Calculated properties

## one H sitting in an O vacancy of amorphous In-Ga oxide having In:Ga = 2:1, no. of sampled sites that can trap electrons: 17, Fermi level position: CBM
DD-PBE0 results
remark: a learned potential made the glass; not checked against measurements
fraction of sites with thermodynamically stable charge state +1: 100 %

## hydrogen interstitial (H_i) in a-InGaZnO4 quenched at a rate of 270 K/ps, no. of sampled sites that can trap electrons: 32, Fermi level position: CBM
DD-PBE0 results
remark: a learned potential made the glass
fraction of sites with thermodynamically stable charge state +1: 75 %
fraction of sites with thermodynamically stable charge state -1: 25 %

## one H sitting in an O vacancy of amorphous In-Zn oxide having In:Zn = 1:3, no. of sampled sites that can trap electrons: 19, Fermi level position: CBM
HSE06 (relaxed in HSE06) results
remark: a learned potential made the glass; not checked against measurements
fraction of sites with thermodynamically stable charge state +1: 100 %

## H interstitial in amorphous In-Ga-Zn-O (In:Ga:Zn = 1:1:4), no. of sampled sites that can trap electrons: 24, Fermi level position: CBM
HISS results
remark: a learned potential made the glass
fraction of sites with thermodynamically stable charge state +1: 88 %
fraction of sites with thermodynamically stable charge state -1: 12 %

## one H sitting in an O vacancy of amorphous In-Ga oxide having In:Ga = 3:1, no. of sampled sites that can trap electrons: 16, Fermi level position: CBM
DD-PBE0 results
remark: a learned potential made the glass; not checked against measurements
fraction of sites with thermodynamically stable charge state +1: 100 %

## interstitial hydrogen in amorphous gallium zinc oxide (Ga:Zn = 2:1), no. of sampled sites that can trap electrons: 32, Fermi level position: CBM
HSE06 (relaxed in HSE06) results
remark: a learned potential made the glass
fraction of sites with thermodynamically stable charge state +1: 75 %
fraction of sites with thermodynamically stable charge state -1: 25 %

## substitutional hydrogen on an oxygen site, H_O, in amorphous indium gallium zinc oxide (In:Ga:Zn = 5:1:3), no. of sampled sites that can trap electrons: 12, Fermi level position: CBM
DD-PBE0 results
remark: a learned potential made the glass; not checked against measurements
fraction of sites with thermodynamically stable charge state +1: 100 %

## interstitial H in amorphous In-Ga-Zn oxide (In:Ga:Zn = 2:1:1), 32 sampled sites that can trap electrons, Fermi level at the conduction band minimum
HISS results
remark: a learned potential made the glass
fraction of sites with thermodynamically stable charge state +1: 94 %
fraction of sites with thermodynamically stable charge state -1: 6 %

## substitutional hydrogen on an oxygen site, H_O, in amorphous indium gallium zinc oxide (In:Ga:Zn = 3:1:1), no. of sampled sites that can trap electrons: 19, Fermi level position: CBM
HSE06 (relaxed in HSE06) results
remark: a learned potential made the glass; not checked against measurements
fraction of sites with thermodynamically stable charge state +1: 100 %

## interstitial hydrogen in amorphous gallium zinc oxide (Ga:Zn = 1:5), no. of sampled sites that can trap electrons: 28, Fermi level position: CBM
HSE06 results
remark: a learned potential made the glass
fraction of sites with thermodynamically stable charge state +1: 100 %

## interstitial H in amorphous In-Ga-Zn oxide (In:Ga:Zn = 2:3:1), 29 sampled sites that can trap electrons, Fermi level at the conduction band minimum
HSE06 (relaxed in HSE06) results
remark: a learned potential made the glass
fraction of sites with thermodynamically stable charge state +1: 100 %

## interstitial hydrogen in amorphous gallium zinc oxide (Ga:Zn = 5:1), no. of sampled sites that can trap electrons: 32, Fermi level position: CBM
HSE06 results
remark: a learned potential made the glass
fraction of sites with thermodynamically stable charge state +1: 84 %
fraction of sites with thermodynamically stable charge state -1: 16 %